Calculated properties

PBE gives PdCo [No. 187] a formation enthalpy of 0.10 eV atom⁻¹.
PBE predicts that GeHfO₄ [No. 65] has a formation enthalpy of -2.45 eV atom⁻¹.